First-principles data

Formula & Space group & System & Theory & Remark & Result \\
\hline
Mg6In8Ga & R-3, No. 148 & neutral In_i, calculated in a cell of 30 atoms & DFT (LDA) & - & density of electronic states g(E) within roughly 0.4 eV on either side of the Fermi level 0.398 states/eV per atom \\
Sr14CaMg & P4/mmm & neutral Sr vacancy (site 4 of 5), 32-atom cell & mBEEF & - & density of electronic states g(E) within roughly 0.4 eV on either side of the Fermi level 1.173 states/eV per atom \\
Mg4La2PtAg & Amm2 & - & EV93 & - & density of electronic states g(E) within roughly 0.4 eV on either side of the Fermi level 0.606 states/eV per atom \\
MnFe6Co & I4/mmm, No. 139 & Zn_Fe (next to 8 Fe), substituted fraction x = 1/24 & DFT-PBEsol & - & density of electronic states g(E) within roughly 0.4 eV on either side of the Fermi level 1.062 states/eV per atom; spin polarization around the Fermi energy 28.77 %; net μ_spin per cell 62.83 μB; largest on-site spin moment 2.279 μB \\
LaCuIn & P31m, No. 157 & Pb_In, substituted fraction x = 1/9 & PBEsol+D3(BJ) & - & density of electronic states g(E) within roughly 0.4 eV on either side of the Fermi level 0.675 states/eV per atom \\
Y3PdAg2 & P4/mmm, No. 123 & Ni_Pd, substituted fraction x = 1/4 & DFT-PBEsol & - & density of electronic states g(E) within roughly 0.4 eV on either side of the Fermi level 0.771 states/eV per atom \\
Pt3Al & Pm-3m, No. 221 & - & HISS & - & density of electronic states g(E) within roughly 0.4 eV on either side of the Fermi level 0.459 states/eV per atom \\
Mg4Bi3 & I-43d, No. 220 & - & DFT (LDA) & - & density of electronic states g(E) within roughly 0.4 eV on either side of the Fermi level 0.498 states/eV per atom \\
Mg6ZnAl & C2/m, No. 12 & - & DFT-r2SCAN & - & density of electronic states g(E) within roughly 0.4 eV on either side of the Fermi level 0.344 states/eV per atom \\
Ca2AuCuP2 & P-6m2, No. 187 & Hg_Au, substituted fraction x = 1/4 & DFT-PBEsol & - & density of electronic states g(E) within roughly 0.4 eV on either side of the Fermi level 0.326 states/eV per atom \\
Y6RuIn2 & P31m & - & DFT-HSE06 & doubtful: the cell's symmetry or starting geometry may have kept it from a lower structure & density of electronic states g(E) within roughly 0.4 eV on either side of the Fermi level 0.890 states/eV per atom \\
ScZnGa5 & P4/mmm, No. 123 & neutral Ga_Zn, calculated in a cell of 28 atoms & DFT-r2SCAN & - & density of electronic states g(E) within roughly 0.4 eV on either side of the Fermi level 0.342 states/eV per atom \\
SrScP & P4/nmm, No. 129 & Cl_P, substituted fraction x = 1/8 & DFT-r2SCAN & - & density of electronic states g(E) within roughly 0.4 eV on either side of the Fermi level 0.762 states/eV per atom \\
Cs4TlBi3 & Pmm2, No. 25 & - & DFT-PBEsol & - & density of electronic states g(E) within roughly 0.4 eV on either side of the Fermi level 0.462 states/eV per atom \\
Mg2PtPd & Cmmm, No. 65 & neutral V_Mg, calculated in a cell of 32 atoms & DFT-r2SCAN & - & density of electronic states g(E) within roughly 0.4 eV on either side of the Fermi level 0.227 states/eV per atom \\
Zr2VCo3 & R-3m, No. 166 & - & PBEsol+SOC & - & density of electronic states g(E) within roughly 0.4 eV on either side of the Fermi level 1.050 states/eV per atom \\
Ba2Pt5Au5 & Pmmm, No. 47 & Hg_Au (next to 2 Au and 4 Pt), doped with 20% mercury & TM & - & density of electronic states g(E) within roughly 0.4 eV on either side of the Fermi level 0.426 states/eV per atom \\
L21 Co2FeSi & - & Zr_Co, substituted fraction x = 1/16 & OFR2 & - & density of electronic states g(E) within roughly 0.4 eV on either side of the Fermi level 0.776 states/eV per atom; spin polarization around the Fermi energy -50.15 %; net μ_spin per cell 41.73 μB; largest on-site spin moment 2.920 μB \\
Mg5Rh6P & C2/m & Fe substituting for Rh (13-fold site), 1 in 12 & DFT-PBEsol & - & density of electronic states g(E) within roughly 0.4 eV on either side of the Fermi level 0.405 states/eV per atom; spin polarization around the Fermi energy -30.03 %; net μ_spin per cell 3.278 μB; largest on-site spin moment 2.857 μB \\
V3S4 & C2/m & - & DFT-PBEsol & - & density of electronic states g(E) within roughly 0.4 eV on either side of the Fermi level 0.598 states/eV per atom; spin polarization around the Fermi energy 10.54 %; largest on-site spin moment 1.469 μB \\
V2PtSi2 & P4/mbm, No. 127 & Cr_V, substituted fraction x = 1/12 & DFT-PBEsol & - & density of electronic states g(E) within roughly 0.4 eV on either side of the Fermi level 0.766 states/eV per atom; spin polarization around the Fermi energy 5.56 %; net μ_spin per cell 2.39 μB; largest on-site spin moment 1.718 μB \\
CaZn3Al & I4mm & In substituting for Zn (4-fold site), 1 in 15 & DFT-r2SCAN & - & density of electronic states g(E) within roughly 0.4 eV on either side of the Fermi level 0.381 states/eV per atom \\
NbWSi3C5 & P3m1, No. 156 & Ta_Nb, substituted fraction x = 1/4 & DFT-PBEsol & - & density of electronic states g(E) within roughly 0.4 eV on either side of the Fermi level 0.299 states/eV per atom \\
MgAg5Zn & P4/mmm, No. 123 & neutral Mg_i, calculated in a cell of 28 atoms & DFT-PBEsol & - & density of electronic states g(E) within roughly 0.4 eV on either side of the Fermi level 0.298 states/eV per atom \\